{"compound": "monoclinic ordered BaMg2Te2.5S0.5", "space_group": "C2", "method": "rVV10+SOC", "remark": "doubtful: it includes the strain energy of another functional's geometry", "formation energy per atom [eV per atom]": -1.2}
{"compound": "trigonal AgSbGa2S5", "space_group": "P3m1", "method": "PET-OMat-S+D3(BJ) (machine-learned potential)", "minimum optical phonon frequency ω_min at the Γ point (imaginary modes negative) [cm-1]": 11.43}
{"compound": "τ-MnAl", "space_group": "P4/mmm", "system": "vanadium on the aluminum site, 1-in-16 replacement", "method": "r2SCAN+rVV10", "remark": "doubtful", "substitutional energy [eV]": 0.2}
{"compound": "monoclinic Si6GeSn5", "space_group": "Cm", "system": "neutral vacancy on the silicon sublattice (V_Si) (site 4 of 6), 36 atoms/cell", "method": "AM05", "density of states within about 0.4 eV of the Fermi energy [states/eV per atom]": 0.215}